Computed values

crystal & space group & case & functional & remark & result \\
\hline
monoclinic ZrO$_2$ & P2$_1$/c & Sc$_\text{Zr}$–Cl$_\text{O}$ pair, in its lowest form at each charge & HSE06 & the supercell may bias an open shell's anisotropy; unreliable, as a carrier is only weakly bound; not checked against measurements & formation energy relative to the unstrained crystal at -1.5% hydrostatic volume strain, charge -1, Fermi energy at the valence band edge 126 meV; formation energy relative to the unstrained crystal at +1.5% hydrostatic volume strain, charge -1, Fermi energy at the valence band edge -156 meV; formation energy at +2% (001) biaxial strain relative to the unstrained crystal, charge state -1, Fermi level at the valence band maximum -432 meV; change in defect formation energy at -1% strain under uniaxial stress along [100], charge state -1, Fermi level at the VBM 65 meV; change in defect formation energy at +1% strain under uniaxial stress along [100], charge state -1, Fermi level at the VBM -73 meV \\
wurtzite AlN & P63mc & Zr on Al's site next to interstitial H, charge -1, spin 1/2, about Cs symmetry, nucleus: N with 4 Al at 1.83 to 1.92 Å, 3.63 Å from the atom with the most spin & HSE06 & - & p contribution to the site's PAW-sphere spin magnetisation 0.009 electrons \\
clean (111) surface of bixbyite Y$_2$O$_3$ & - & reaction YCl3* + CO(g) → YCl3(CO)* at a top Y atom (originally bonded to 5 O), 1.94 nm² cell & ωB97M-V//r2SCAN+rVV10 & not checked against measurements; a state may be metastable & reaction energy of the ligand's uptake 0.21 eV \\
amorphous In-Ga-Zn oxide (In:Ga:Zn = 1:4:1) & - & O atom (bonded to 2 Ga and 2 Zn; 2.87 Å from the defect) at an O vacancy (charge +2; the missing O was bonded to 1 Ga and 2 Zn; nearest metals Ga at 2.2 Å, Zn at 2.4 Å, Zn at 2.6 Å, Ga at 3.2 Å and Ga at 3.5 Å) & HSE06 on r2SCAN geometries & such values missed their lab check; a learned potential made the glass; includes a lasting rearrangement of the glass & ¹⁷O QCC (C_Q) 3.62 MHz \\
Zr(N(CH3)2)3Cp adsorbed on Si-terminated ZrSi2(021) (axes c < a < b) & - & - & r2SCAN+rVV10//rev-vdW-DF2 & the same calculation in rev-vdW-DF2 missed its lab check & E$_{form}$ vs. Zr(N(CH$_3$)$_2$)3Cp(g) -1.52 eV; formation energy ΔE$_f$ with respect to solid zirconium and gaseous CH$_4$, NH$_3$ and H$_2$ 8.90 eV \\
Bi substituted at the W position in non-crystalline WSi$_2$ & - & mean over sites & PBEsol on r2SCAN geometries & not checked against measurements; a learned potential made the glass & E$_{sub}$ with μ_Bi and μ_W set to the bulk elements 3.62 eV \\
Al_Se in free-standing monolayer InSe & - & - & HSE06 & the same atoms are lower as another defect; such values missed their lab check & trap level E$_t$ − E$_v$ (1+/0) 0.77 eV; trap depth E$_c$ − E$_t$ (1+/0) 1.50 eV; (+1/0) transition level referenced to vacuum -5.67 eV \\
AlI2 adsorbed on Al-terminated Ni2Al3(10-11) & - & - & RPBE//rev-vdW-DF2 & the same calculation in rev-vdW-DF2 missed its lab check; some starts fell apart, so it may be short-lived & formation energy referenced to solid Al and gas-phase HI and H$_2$ -2.97 eV \\
amorphous mixed oxide of indium, gallium and zinc in the atomic proportions 4:1:1 & - & O atom (bonded to 2 In and 1 Ga; 2.66 Å from the defect) at interstitial H (charge -1; as H on metal; nearest metals Zn at 1.6 Å, In at 2.4 Å, Ga at 2.9 Å, In at 3.0 Å and In at 3.0 Å) & r2SCAN & such values missed their lab check; a learned potential made the glass; usually not the lowest form at this charge; the sign means little, as η is near 1 & ¹⁷O QCC (C_Q) 4.16 MHz; electric-field-gradient (EFG) asymmetry η 0.97 \\
gas-phase dissociation SbH(iPr)2 → Sb(iPr)2 + H & - & - & ωB97M-V//ωB97X-D3(BJ) & not checked against measurements & BDE(0 K) 2.82 eV \\
polar orthorhombic HfO$_2$ & Pca2$_1$ & V$_\text{O}$–Zr$_\text{Hf}$ pair, charge +1, spin 1/2, on the O site with 3 Hf at a mean 2.10 Å, about C1 symmetry, nucleus: O with 4 Hf at 2.09 to 2.34 Å, 4.46 Å from the atom with the most spin & DD-PBE0 on HSE06 geometries & the electron may be partly the host's own & isotropic ¹⁷O hyperfine constant A$_{iso}$ -12.8 MHz; ¹⁷O dipolar hyperfine coupling T (A∥ = a$_{iso}$ + 2T) -4.06 MHz; site spin magnetisation (Voronoi-cell integration) 0.064 electrons \\
the reaction Rh(acac)* + O* → Rh* + CH3C(O)2CHC(CH3)O* on Rh(100) & - & acac: acetylacetonate & r2SCAN+rVV10//rev-vdW-DF2 & the same calculation in rev-vdW-DF2 missed its lab check & barrier height from the separately adsorbed reactants 1.57 eV \\
interstitial H in non-crystalline In-Sn oxide of metal ratio In:Sn = 5:1 & - & charge -1, with H bonded to In at 1.87 Å, In at 1.94 Å, and 2.56 Å from the nearest O & r2SCAN & a learned potential made the glass; this method's wavenumbers just missed their lab check & highest harmonic wavenumber of H 1574 cm⁻¹; Q$_B$(H) -0.48 e \\
reaction Ru(C6H6)(chd)* → Ru(cyclo[CH2CHCHCHCHCH])(C6H6)* + H* on Al-terminated RuAl(100) precovered with 6.2 CH3 per nm² & - & 1.61 nm² cell, chd: 1,3-cyclohexadiene & harmonic transition-state theory on optB88-vdW//rev-vdW-DF2 & the same calculation in rev-vdW-DF2 missed its lab check on clean surfaces' barriers; any barrier to entering the layer is left out; may be too fast, as any rise to the separated fragments isn't counted & log10 γ (reaction probability per gas-phase collision with the surface, no blocking by the layer, 300 °C) -3.3 \\
In-Ga-O in the amorphous phase (In:Ga at. ratio 1:5) & - & O atom (bonded to 3 Ga; to 1 In and 3 Ga without the defect; 3.93 Å from the defect) at an O vacancy (charge 0; the missing O was bonded to 1 In and 2 Ga; nearest metals In at 1.4 Å, Ga at 1.5 Å, Ga at 2.5 Å, In at 3.4 Å and Ga at 3.6 Å) & HSE06 on r2SCAN geometries & such values missed their lab check; a learned potential made the glass & ¹⁷O QCC (C_Q) 5.77 MHz \\
bare W(110) & - & band of the Ru-C stretch of C bonded to O, Ru and two W (mixed with the symmetric W-C stretch of C bonded to O, Ru and two W; the higher in wavenumber of 2 such; one mode per cell) at the reacting site after the step Ru(dmbd)(CO)3 → Ru(dmbd)(CO)2* + CO* (dmbd = 2,3-dimethylbutadiene), 1.1 nm² cell & rev-vdW-DF2 & not checked against measurements; the product may have lower forms & IR intensity per cell with the field normal to the surface 0.5 km/mol \\